formula; space group; system; theory; remark; result
TiAg3Zn12; P4/mmm; In substituting for Ag (site 1 of 2), 1 in 6; r2SCAN; -; "a 3.974 Å; c lattice constant 15.26 Å; average distance from the dopant site to its 12 nearest neighbors 2.840 Å; ΔV_atom/V_atom 1.820 %"
F6MoNi; R-3; neutral H in an interstitial position (H_{i}), 32-atom cell, from the pure elements; r2SCAN+rVV10; -; E_form 0.6 eV
As2CuYb(100) slab; P4/nmm; 7.8 Å film; HSEsol; -; calculated electronic band gap 0.0 eV
PbSeTeZn; -; Tl dopant on a Pb site (TlPb) in a sheet, 1 in 9; HISS; doubtful; total magnetization of the cell 1 μB
Al3CoCuNi; P4mm; -; r2SCAN; -; "a 2.875 Å; c lattice constant 8.707 Å"
Zr2RhNiCu2In2; P-4m2; neutral Ni-on-Cu antisite (site 1 of 2), 32-atom cell; PBEsol; -; density of states within about 0.4 eV of the Fermi energy 0.590 states/eV per atom
EuLaI4; C2/c; Sr substituting for Eu, 1 in 4; r2SCAN; -; "near-EF spin polarization 22.58 %; total magnetization of the cell 21.63 μB; maximum spin magnetic moment on a single atom 6.996 μB"
Ta2RuNiSn2; I-42d; Os substituting for Ru, 1 in 4; WC; doubtful: it includes the strain energy of another functional's geometry; substitution energy E_sub 0.3 eV
Ti2MoNi; P4/mmm; (110) surface, 8.7 Å film; optB88-vdW; -; vacuum work function 3.9 eV
AuGa3Sc4; P4/mmm; -; TASK; -; density of states within about 0.4 eV of the Fermi energy 0.492 states/eV per atom
AsCuIn2S2; I-4m2; -; r2SCAN+D3(BJ); -; volume per atom 23 Å³ per atom
Mg3MnN3; P-3; neutral H in an interstitial position (H_{i}), 42-atom cell; HSE06; -; "calculated widest DOS gap near the Fermi level EF 1.370 eV; calculated highest occupied to lowest unoccupied eigenvalue gap 1.370 eV; total magnetization of the cell 1 μB; maximum spin magnetic moment on a single atom 2.297 μB"
S8TaZr3; R-3m; 2D form, 3 layers; r2SCAN+D3(BJ)-ATM; -; energy of cleavage 0.3 J/m2
rutile CrO2; P42/mnm; (100) surface, 8.8 Å film; rev-vdW-DF2+U; -; "density of states within about 0.2 eV of the Fermi energy 0.294 states/eV per atom; near-EF spin polarization 100 %; maximum spin magnetic moment on a single atom 2.540 μB"
MgRh4Ge6; I-42m; (001) surface, 9.0 Å film; HSE06; -; vacuum work function 5.0 eV
Hg3SeTe4Zn2; C2; -; Stillinger-Weber (force field); -; "Voigt–Reuss–Hill shear modulus 18.00 GPa; Young's modulus (Voigt–Reuss–Hill average) 48.25 GPa; largest normal-mode wavenumber at the simulation cell's Brillouin-zone center 295.2 cm⁻¹; mixing enthalpy with respect to I-4 Zn5SeTe4 and I-4 Hg5SeTe4 5.555 meV/atom; Hill-averaged Poisson ratio 0.340; longitudinal sound velocity vl (polycrystalline) 3.199 km s⁻¹"
Al8YZr3; P3m1; neutral Zr antisite on the Al site (ZrAl) (site 1 of 4), 36-atom cell, from the pure elements; r2SCAN+SOC; -; E_form 1.2 eV
MnO4Ti; P21/c; S dopant on an O site (SO) (next to 1 Mn and 2 Ti), 1 in 24; PBEsol; -; substitution energy E_sub 4.3 eV
Cd3Hg3S5Se; P1; Al dopant on a Hg site (AlHg) (site 1 of 3), 1 in 9; HSE06; doubtful: it includes the strain energy of another functional's geometry; substitution energy E_sub -1.5 eV
Fe2Mn4PbSi; P-4m2; -; PBEsol; doubtful; magnetization M 0.5 μB/atom
AgGaHg2S3Se; Cm; -; PBEsol; -; volume per atom 24 Å³ per atom
LiNbOsSn; F-43m; -; PBEsol; -; conduction-band effective mass 0.36 m0
Ga7AlSe6S2; P3m1; Te substituting for S (next to 3 Ga), 1 in 6; optB88-vdW; doubtful: it includes the strain energy of another functional's geometry; substitution energy E_sub 1.0 eV
Ag8LaTe6; R-3; In dopant on an Ag site (InAg) (7-fold site), 1 in 16; mBEEF; doubtful: it includes the strain energy of another functional's geometry; substitution energy E_sub -0.6 eV